Calculated properties

- FrIrCl6 in R-3m: r²SCAN+rVV10 average net Bader charge per Fr atom 0.91 e, average net Bader charge per Ir atom 1.39 e, average net Bader charge per Cl atom -0.38 e
- TiRhAs in Pnma: r²SCAN average net Bader charge per Ti atom 1.45 e, average net Bader charge per Rh atom -0.66 e, average net Bader charge per As atom -0.80 e
- Ti3NiIr2ZnAl2 in Amm2, No. 38: r²SCAN average net Bader charge per Ti atom 1.46 e, average net Bader charge per Ni atom -2.35 e, average net Bader charge per Ir atom -2.56 e, average net Bader charge per Zn atom -0.12 e, average net Bader charge per Al atom 1.61 e
- Mn2FeO4 in C2/m, No. 12: r²SCAN+U average net Bader charge per Mn atom 1.70 e, average net Bader charge per Fe atom 1.76 e, average net Bader charge per O atom -1.29 e
- Ca3RhPd2 in Cmmm: r²SCAN average net Bader charge per Ca atom 1.31 e, average net Bader charge per Rh atom -1.42 e, average net Bader charge per Pd atom -1.25 e
- La5AuGa4Al15 in I4mm, No. 107: r²SCAN average net Bader charge per La atom 1.37 e, average net Bader charge per Au atom -3.05 e, average net Bader charge per Ga atom -1.99 e, average net Bader charge per Al atom 0.28 e
- C20H14F4I2N4O2 in P-1, No. 2: r²SCAN+rVV10 average net Bader charge per C atom 0.40 e, average net Bader charge per H atom 0.13 e, average net Bader charge per O atom -1.25 e, average net Bader charge per N atom -1.32 e, average net Bader charge per I atom 0.29 e, average net Bader charge per F atom -0.68 e
- AlV3O9 in C2/c: r²SCAN average net Bader charge per Al atom 2.61 e, average net Bader charge per V atom 2.32 e, average net Bader charge per O atom -1.06 e